Computed values

## InGa7P6Sb2 [Pm], neutral In-on-Sb antisite (next to 3 Ga and 1 In), 32-atom cell
r²SCAN results
computed electronic gap between occupied and empty levels: 0.000 eV

## Sr2AgGa [Amm2], Ba substituting for Sr (next to 4 Ag and 3 Ga), 1 in 12
r²SCAN results
energy of substitution: 0.1 eV

## monoclinic As3 Ga1 In4 P2 [#5], (1 0 0) face, thickness t = 4.7 Å
HSE06 results
E_vac − EF: 4.2 eV

## triclinic Mg2 O7 Ta2 [#2], (0 1 0) face, thickness t = 15.4 Å
r²SCAN results
ionization energy: 7.1 eV